Calculated properties

When the (1 0 0) facet of ramsdellite-type titania (slab thickness = 18.8 Å) is calculated with MACE-MPA-0 (machine-learned potential), the surface energy is 0.33 J/m². Experiment gives TiO2 (rutile, P42/mnm) a mean surface energy of 2.2 J/m² (surface enthalpy). We ran hybrid DFT (HSE06) on the (0001) facet of Ru3Ta (P63/mmc) (slab thickness = 8.7 Å) (remark: doubtful: it includes the strain energy of another functional's geometry) and found that its surface energy is 2.41 J/m². When the (001) surface of ZnWO4 (P21/c) (5.1 Å film) is calculated with DFT-PBEsol, the surface energy is 0.77 J/m². We ran hybrid DFT (HSE06) on the (0 1 0) facet of HgAg2SiS3Te (Cm) (slab thickness = 4.0 Å) and found that its surface energy is 0.27 J/m². We ran SG4 on the (0 0 1) facet of NiZr2Ge2 (C2/m) (slab thickness = 8.5 Å) (remark: doubtful: it includes the strain energy of another functional's geometry) and found that its surface energy is 2.01 J/m². We ran DFT (r2SCAN) on the (0 1 0) facet of Al2Fe2La2C (C2/m) (slab thickness = 8.4 Å) and found that its surface energy is 1.67 J/m². We ran vdW-DF-C09 on the (10-10) facet of TlYMg (P-62m) (slab thickness = 6.5 Å) (remark: doubtful: it includes the strain energy of another functional's geometry) and found that its surface energy is 1.46 J/m². When the (11-20) facet of YLaPS (R3m) (slab thickness = 6.1 Å) is calculated with MACE-MPA-0 (machine-learned potential), the surface energy is 1.16 J/m². We ran PET-OMat-S (machine-learned potential) on the (101) surface of NbAu4 (I4/mmm) (8.6 Å film) and found that its surface energy is 1.24 J/m². We ran SG4 on the (1 0 0) facet of InPd7 (I4/mmm) (slab thickness = 7.8 Å) (remark: doubtful: it includes the strain energy of another functional's geometry) and found that its surface energy is 1.80 J/m². When the (1 1 0) facet of GaCoMn (I4mm) (slab thickness = 10.4 Å) is calculated with DFT-PBEsol, the surface energy is 1.48 J/m². We ran vdW-DF3-opt2 on the (11-20) facet of Al4GaAsSb4 (R3m) (slab thickness = 4.3 Å) (remark: doubtful: it includes the strain energy of another functional's geometry) and found that its surface energy is 0.57 J/m². We ran hybrid DFT (HSE06) on the (0 0 1) facet of strontium hexafluorogermanate (SrGeF6) (Fm-3m) (slab thickness = 12.6 Å) and found that its surface energy is 0.30 J/m². When the (1 0 0) facet of InPt2Mg (I4/mmm) (slab thickness = 4.2 Å) is calculated with HISS (remark: doubtful: it includes the strain energy of another functional's geometry), the surface energy is 1.33 J/m². We ran HISS on the (1 1 0) facet of MnMoSc2 (P4mm) (slab thickness = 6.4 Å) (remark: doubtful: it includes the strain energy of another functional's geometry) and found that its surface energy is 1.86 J/m². When the (110) surface of SrScCuSSe2 (Cmcm) (11.2 Å film) is calculated with DFT-PBEsol, the surface energy is 0.69 J/m². When the (0 0 1) facet of Au2PdMg8 (Immm) (slab thickness = 6.2 Å) is calculated with r²SCAN+SOC (remark: doubtful: it includes the strain energy of another functional's geometry), the surface energy is 0.97 J/m². We ran WC on the (110) surface of TiNb (P4/mmm) (12.1 Å film) (remark: doubtful: it includes the strain energy of another functional's geometry) and found that its surface energy is 2.13 J/m². We ran hybrid DFT (HSE06) on the (10-10) facet of AlCo2Si2 (P-3m1) (slab thickness = 13.5 Å) (remark: doubtful: it includes the strain energy of another functional's geometry) and found that its surface energy is 2.51 J/m². We ran DFT-PBEsol on the (0 1 0) facet of Sn2In3Ca3 (Cmcm) (slab thickness = 11.6 Å) and found that its surface energy is 0.52 J/m². We ran DFT-PBEsol on the (1 0 0) facet of ZnMg2N2 (C2/m) (slab thickness = 18.5 Å) and found that its surface energy is 1.27 J/m². When the (100) surface of Pt4NiCu5 (C2/m) (13.0 Å film) is calculated with optPBE-vdW (remark: doubtful: it includes the strain energy of another functional's geometry), the surface energy is 1.79 J/m². When the (0 0 1) facet of MoNb2Ge6 (C222) (slab thickness = 6.7 Å) is calculated with hybrid DFT (HSE06) (remark: doubtful: it includes the strain energy of another functional's geometry), the surface energy is 1.95 J/m². We ran DFT (r2SCAN) on the (0 0 1) facet of NiLaGe2 (Pnma) (slab thickness = 10.5 Å) and found that its surface energy is 1.23 J/m². We ran r²SCAN+SOC on the (0001) facet of RhSr3N3 (P63/m) (slab thickness = 7.9 Å) and found that its surface energy is 0.76 J/m². We ran MACE-MPA-0 (machine-learned potential) on the (11-20) facet of Ga3BN3P (P3m1) (slab thickness = 7.9 Å) and found that its surface energy is 1.07 J/m². When the (010) surface of RbO2F2 (C2/m) (8.8 Å film) is calculated with optB86b-vdW (remark: doubtful: it includes the strain energy of another functional's geometry), the surface energy is 0.07 J/m². We ran DFT (r2SCAN) on the (0 1 0) facet of SnGe3Se3Te (Cm) (slab thickness = 4.1 Å) and found that its surface energy is 0.20 J/m². When the (0 1 0) facet of Rb2Se5 (C2/m) (slab thickness = 21.2 Å) is calculated with revTPSS (remark: doubtful: it includes the strain energy of another functional's geometry), the surface energy is 0.20 J/m². When the (100) surface of TiRhPtAu (I-4m2) (5.9 Å film) is calculated with hybrid DFT (HSE06) (remark: doubtful: it includes the strain energy of another functional's geometry), the surface energy is 2.18 J/m². We ran HISS on the (1 1 0) facet of tetragonal germanium phosphide (slab thickness = 7.5 Å) (remark: doubtful: it includes the strain energy of another functional's geometry) and found that its surface energy is 0.67 J/m². We ran DFT-PBEsol on the (11-20) facet of Zn3HgSTe3 (P3m1) (slab thickness = 8.5 Å) and found that its surface energy is 0.13 J/m².